bare (110)-oriented surface of rutile-structured TiO₂, surface Ti atom (bonded to 5 O, and to O of the adsorbate; 1.3 Å below the adsorbate-free surface's top heavy atom) beside reacted MoO2Cl2 (split into ClMoO2 (on O and Ti) and Cl (on Ti)), adsorption density 0.87 nm⁻² by PBEsol ΔSCF on r2SCAN+rVV10 geometries (remark: its lab check passed, but had no case like this; other products may be lower; less sure for a transition metal in a compound) -> Ti 2p3/2 BE shift from the substrate signal 0.30 eV